PBE0-D3(BJ)/SMD//B3LYP-D4 with 12 explicit outer waters gives the aqueous half-reaction [RuF2(OH)2(H2O)2] + e⁻ ⇌ [RuF2(OH)2(H2O)2]⁻ (remark: the method's mean absolute error on like measurements is 0.19 V) a standard reduction potential E° versus the standard hydrogen electrode of 0.41 V.

ωB97M-V/SMD//B3LYP-D4 with 12 explicit outer waters gives the aqueous half-reaction [CuF2(H2O)4] + e⁻ ⇌ [CuF2(H2O)2]⁻ + 2 H2O (remark: the method's mean absolute error on like measurements is 0.19 V; a structure keeps a stray imaginary mode) a standard reduction potential E° versus the standard hydrogen electrode of 0.01 V.

DLPNO-CCSD(T)/CBS//B3LYP-D4 plus ωB97M-V/SMD solvation with no outer waters gives the aqueous half-reaction [Sb(OH)5(H2O)] + 2 H⁺ + 2 e⁻ ⇌ [Sb(OH)3] + 3 H2O (remark: the same calculation in ωB97M-V/SMD missed its lab check; the method's mean absolute error on like measurements is 0.29 V) a standard reduction potential E° versus the standard hydrogen electrode of 0.82 V.

ωB97M-V/SMD//B3LYP-D4 with no outer waters and a literature proton hydration energy gives the aqueous half-reaction [Cu(C3H4N2)2(H2O)4]²⁺ + e⁻ ⇌ [Cu(C3H4N2)2]⁺ + 4 H2O (ligand, in any protonation state: pyrazole) (remark: this method missed its lab check; the method's mean absolute error on like measurements is 0.49 V) a standard reduction potential E° versus the standard hydrogen electrode of 0.91 V.

ωB97M-V/C-PCM//B3LYP-D4 with no outer waters and a literature proton hydration energy gives the aqueous half-reaction [Co(OH)4(H2O)2]⁻ + e⁻ ⇌ [Co(OH)4]²⁻ + 2 H2O (remark: the same calculation in ωB97M-V/SMD missed its lab check) a standard reduction potential E° versus the standard hydrogen electrode of 0.57 V.

ωB97M-V/C-PCM//B3LYP-D4 with no outer waters and a literature proton hydration energy predicts that the aqueous half-reaction [Co(HO2)(H2O2)(O2)(H2O)3] + e⁻ ⇌ [Co(HO2)3(H2O)3]⁻ (ligand, in any protonation state: peroxide) (remark: the same calculation in ωB97M-V/SMD missed its lab check; a ligand is largely a radical, so the oxidation state is only formal) has a standard reduction potential E° versus the standard hydrogen electrode of 0.18 V.

ωB97M-V/C-PCM//B3LYP-D4 with no outer waters predicts that the aqueous half-reaction [MoOF4(HF)] + H⁺ + e⁻ ⇌ [MoF5(H2O)] (remark: the same calculation in ωB97M-V/SMD missed its lab check) has a standard reduction potential E° versus the standard hydrogen electrode of 0.46 V.

PBE0-D3(BJ)/SMD//B3LYP-D4 with no outer waters predicts that the aqueous half-reaction [VO2Cl2]⁻ + H2O + H⁺ + e⁻ ⇌ [VOCl2(OH)(H2O)]⁻ (remark: the same calculation in ωB97M-V/SMD missed its lab check; the method's mean absolute error on like measurements is 0.38 V) has a standard reduction potential E° versus the standard hydrogen electrode of 0.62 V.

ωB97M-V/SMD//B3LYP-D4 with 12 explicit outer waters plus a DLPNO-CCSD(T) correction found without them predicts that the aqueous half-reaction [Sn(HPO4)(OH)4(H2O)]²⁻ + 2 H⁺ + 2 e⁻ ⇌ [Sn(HPO4)(OH)2]²⁻ + 3 H2O (ligand, in any protonation state: phosphate) (remark: the method's mean absolute error on like measurements is 0.09 V) has a standard reduction potential E° versus the standard hydrogen electrode of 0.06 V.

LC-ωPBE-D3(BJ)/SMD//B3LYP-D4 with no outer waters and a literature proton hydration energy gives the aqueous half-reaction [Mn(OH)(H2O)5]²⁺ + e⁻ ⇌ [Mn(OH)(H2O)5]⁺ (remark: the same calculation in ωB97M-V/SMD missed its lab check; the method's mean absolute error on like measurements is 0.44 V) a standard reduction potential E° versus the standard hydrogen electrode of 1.11 V.

PBE0-D3(BJ)/SMD//B3LYP-D4 with no outer waters and a literature proton hydration energy predicts that the aqueous half-reaction [Fe(CH3N5)(OH)(H2O)4]²⁺ + e⁻ ⇌ [Fe(CH2N5)(H2O)5]⁺ (ligand, in any protonation state: 5-aminotetrazolate) (remark: the same calculation in ωB97M-V/SMD missed its lab check; the method's mean absolute error on like measurements is 0.38 V) has a standard reduction potential E° versus the standard hydrogen electrode of 0.83 V.

LC-ωPBE-D3(BJ)/SMD//B3LYP-D4 with no outer waters and a literature proton hydration energy predicts that the aqueous half-reaction [Cu(C10H12N2O8)]²⁻ + H2O + e⁻ ⇌ [Cu(C10H12N2O8)(H2O)]³⁻ (ligand, in any protonation state: ethylenediaminetetraacetate) (remark: the same calculation in ωB97M-V/SMD missed its lab check; the method's mean absolute error on like measurements is 0.44 V) has a standard reduction potential E° versus the standard hydrogen electrode of -0.90 V.

ωB97M-V/SMD//B3LYP-D4 with 12 explicit outer waters gives the aqueous half-reaction [Pt(OH)5(H2O)]⁻ + 2 H⁺ + 2 e⁻ ⇌ [Pt(OH)3(H2O)]⁻ + 2 H2O (remark: the method's mean absolute error on like measurements is 0.19 V) a standard reduction potential E° versus the standard hydrogen electrode of 0.84 V.

ωB97M-V/SMD//B3LYP-D4 with 12 explicit outer waters predicts that the aqueous half-reaction [MoO(OH)(H2O)4]²⁺ + e⁻ ⇌ [Mo(OH)3(H2O)3]⁺ (remark: the method's mean absolute error on like measurements is 0.19 V) has a standard reduction potential E° versus the standard hydrogen electrode of 0.00 V.

PBE0-D3(BJ)/SMD//B3LYP-D4 with 12 explicit outer waters gives the aqueous half-reaction [Cu(C3H5NO2S)(H2O)3] + e⁻ ⇌ [Cu(C3H5NO2S)(H2O)]⁻ + 2 H2O (ligand, in any protonation state: L-cysteinate) (remark: the method's mean absolute error on like measurements is 0.19 V) a standard reduction potential E° versus the standard hydrogen electrode of -0.17 V.

PBE0-D3(BJ)/SMD//B3LYP-D4 with 12 explicit outer waters predicts that the aqueous half-reaction [Cu(HS)(H2O)4]⁺ + e⁻ ⇌ [Cu(HS)(H2O)] + 3 H2O (ligand, in any protonation state: sulfide) (remark: the method's mean absolute error on like measurements is 0.19 V) has a standard reduction potential E° versus the standard hydrogen electrode of 0.53 V.

LC-ωPBE-D3(BJ)/SMD//B3LYP-D4 with no outer waters gives the aqueous half-reaction [SnF(OH)5]²⁻ + 2 H⁺ + 2 e⁻ ⇌ [SnF(OH)3]²⁻ + 2 H2O (remark: the same calculation in ωB97M-V/SMD missed its lab check; the method's mean absolute error on like measurements is 0.44 V) a standard reduction potential E° versus the standard hydrogen electrode of -0.21 V.

r2SCAN-D4/SMD//B3LYP-D4 with 12 explicit outer waters gives the aqueous half-reaction [MoOF3(OH)2]²⁻ + H⁺ + e⁻ ⇌ [MoF3(OH)3]²⁻ (remark: the method's mean absolute error on like measurements is 0.30 V; a species may have a lower form) a standard reduction potential E° versus the standard hydrogen electrode of -0.53 V.

PBE0-D3(BJ)/SMD//B3LYP-D4 with 12 explicit outer waters predicts that the aqueous half-reaction [IrCl6]²⁻ + e⁻ ⇌ [IrCl6]³⁻ (remark: the method's mean absolute error on like measurements is 0.19 V) has a standard reduction potential E° versus the standard hydrogen electrode of 1.01 V.

ωB97M-V/SMD//B3LYP-D4 with 12 explicit outer waters gives the aqueous half-reaction [VOCl(OH)(H2O)2] + e⁻ ⇌ [VCl(OH)3(H2O)]⁻ (remark: the method's mean absolute error on like measurements is 0.19 V) a standard reduction potential E° versus the standard hydrogen electrode of 0.06 V.

r2SCAN-D4/SMD//B3LYP-D4 with 12 explicit outer waters gives the aqueous half-reaction [MoCl(OH)3(H2O)2] + H⁺ + e⁻ ⇌ [MoCl(OH)2(H2O)3] (remark: the method's mean absolute error on like measurements is 0.30 V) a standard reduction potential E° versus the standard hydrogen electrode of -0.33 V.

PBE0-D3(BJ)/SMD//B3LYP-D4 with 12 explicit outer waters predicts that the aqueous half-reaction [RuF(H2O)5]³⁺ + e⁻ ⇌ [RuF(H2O)5]²⁺ (remark: the method's mean absolute error on like measurements is 0.19 V) has a standard reduction potential E° versus the standard hydrogen electrode of 1.21 V.

ωB97M-V/SMD//B3LYP-D4 with 12 explicit outer waters predicts that the aqueous half-reaction [Ce(SO4)2(H2O)5] + H2O + e⁻ ⇌ [Ce(SO4)2(H2O)6]⁻ (ligand, in any protonation state: sulfate) (remark: the method's mean absolute error on like measurements is 0.19 V) has a standard reduction potential E° versus the standard hydrogen electrode of 1.86 V.

r2SCAN-D4/SMD//B3LYP-D4 with no outer waters and a literature proton hydration energy gives the aqueous half-reaction [Cu(H3SiO4)(H2O)5]⁺ + e⁻ ⇌ [Cu(H3SiO4)(H2O)] + 4 H2O (ligand, in any protonation state: silicate) (remark: the same calculation in ωB97M-V/SMD missed its lab check; the method's mean absolute error on like measurements is 0.26 V) a standard reduction potential E° versus the standard hydrogen electrode of 0.27 V.

LC-ωPBE-D3(BJ)/SMD//B3LYP-D4 with no outer waters gives the aqueous half-reaction [MoO2F2(OH)]⁻ + H⁺ + e⁻ ⇌ [MoOF2(OH)2]⁻ (remark: the same calculation in ωB97M-V/SMD missed its lab check; the method's mean absolute error on like measurements is 0.44 V) a standard reduction potential E° versus the standard hydrogen electrode of 0.42 V.